Simulation summary

CrVPt₂Cd₂ (R3m, no. 160) by GGA-PBE (remark: not the ground state) → net magnetization 0.99 μ_B/atom
MgCrPBr (Pmm2, no. 25), +4.5% shear strain between [010] and [001] by GGA-PBEsol → net magnetization 1.00 μ_B/atom